Calculated properties

## LaInN (P4/nmm)
GGA-PBEsol results
E_f: -0.7 eV/atom

## O₄PbSi (#65)
GGA-PBEsol results
E_f: -1.6 eV/atom

## LaHg3Al (I4mm)
rMS-RPBEl results
E_f: -0.5 eV/atom

## Cd₂Pt₆Rh₃Zn (#12)
vdW-DF2 results
E_f: -0.2 eV/atom

## Be6Te5O (P31m)
GGA-PBEsol results
E_f: -0.6 eV/atom

## NiO₂Sn (#194)
BLYP results
remark: not the ground state; doubtful: it includes the strain energy of another functional's geometry
E_f: -0.7 eV/atom

## NiAlP (F-43m)
RPA@r2SCAN results
E_f: -0.5 eV/atom

## CaYCuGa (F-43m)
SG4 results
E_f: -0.3 eV/atom